HSE06 gives Al on the Si site neighboring P on the Si site in sinoite (disilicon dinitride oxide) (charge +1, spin 1/2, about C1 symmetry, nucleus: Si with 1 O at 1.61 Å and 3 N at 1.70 to 1.77 Å, 1.77 Å from the atom with the most spin) (remark: the isotropic part lacks core polarization) a weakest principal silicon-29 hyperfine coupling of 25.4 MHz, a ²⁹Si principal hyperfine coupling constant (intermediate in magnitude) of 25.9 MHz and a silicon-29 hyperfine interaction along the principal axis of strongest coupling of 26.1 MHz.